Computed values

compound; space group; system; theory; result
orthorhombic Hf5TaRu6; No. 71; neutral Ru-on-Hf antisite (site 2 of 3), supercell size: 24 atoms; HSE06; density of states N(E) averaged over approximately EF ± 0.4 eV 0.348 states/eV per atom
K2ScRuO6; Fm-3m; neutral O vacancy, 40-atom cell; HSE06; density of states N(E) averaged over approximately EF ± 0.4 eV 0.370 states/eV per atom
rhombohedral Sr2Pt6BP; No. 166; -; PBEsol; density of states N(E) averaged over approximately EF ± 0.4 eV 0.353 states/eV per atom
monoclinic Hf3Zr3Ti2N8; No. 8; neutral vacancy on the Ti sublattice (site 2 of 2), supercell size: 48 atoms; PBEsol; density of states N(E) averaged over approximately EF ± 0.4 eV 0.317 states/eV per atom
trigonal Ta2Sn2S7Se; No. 156; -; HSEsol; density of states N(E) averaged over approximately EF ± 0.4 eV 0.240 states/eV per atom
CuAl2-type Cr2B; -; -; PBEsol; density of states N(E) averaged over approximately EF ± 0.4 eV 0.826 states/eV per atom
tetragonal TiNbSi2As2; No. 99; -; HISS; density of states N(E) averaged over approximately EF ± 0.4 eV 0.235 states/eV per atom
tetragonal Hf2Ge; No. 140; substitutional Bi on the Ge site, substituted fraction x = 1/8; HSE12; density of states N(E) averaged over approximately EF ± 0.4 eV 0.231 states/eV per atom
ScZr2Fe; P4mm; -; r²SCAN+SOC; density of states N(E) averaged over approximately EF ± 0.4 eV 0.835 states/eV per atom
tetragonal TaNbMnRu3; No. 139; -; PBEsol; "density of states N(E) averaged over approximately EF ± 0.4 eV 0.705 states/eV per atom; spin polarization near EF 13.95 %; maximum local spin moment 3.548 μ_B; alloy formation enthalpy from the P4/mmm parent compounds Ta2MnRu3 and Nb2MnRu3 -0.161 meV atom⁻¹"
alpha-Sn; Fd-3m; Al substituting for Sn, 6.25% Al; r2SCAN; density of states N(E) averaged over approximately EF ± 0.4 eV 0.186 states/eV per atom
tetragonal Zr2MoSi2; No. 127; substitutional Ga on the Si site, substituted fraction x = 1/12; r²SCAN+SOC; density of states N(E) averaged over approximately EF ± 0.4 eV 0.363 states/eV per atom
orthorhombic Cu5Zn6; No. 71; neutral Zn-on-Cu antisite (site 2 of 3), supercell size: 33 atoms; PBEsol; density of states N(E) averaged over approximately EF ± 0.4 eV 0.270 states/eV per atom
tetragonal BaLaAgO4; No. 107; -; mBEEF; density of states N(E) averaged over approximately EF ± 0.4 eV 0.219 states/eV per atom
Au7Al5; C2/m; Tl substituting for Al (12-fold site), 1 in 15; MS-B86bl; density of states N(E) averaged over approximately EF ± 0.4 eV 0.280 states/eV per atom
tetragonal Hf4NbZn5; No. 123; -; r2SCAN; density of states N(E) averaged over approximately EF ± 0.4 eV 0.484 states/eV per atom